DFT results

r2SCAN+rVV10 run on Si0.52B0.3Ca0.1La0.08O1.71 glass (remark: a learned potential made the glass) finished: harmonic heat capacity at 500 K = 0.870 J/(g K), harmonic heat capacity at 600 K = 0.927 J/(g K)
r2SCAN+rVV10 run on Sn0.65Ga0.27Zn0.08O1.785 glass (remark: a learned potential made the glass) finished: mass per unit volume = 6.238 g/cm³, elastic modulus = 131.213 GPa, avg. CN of cations = 5.475, mean nearest-neighbour bond distance = 2.024 Å, ΔEf = -1.800 eV atom⁻¹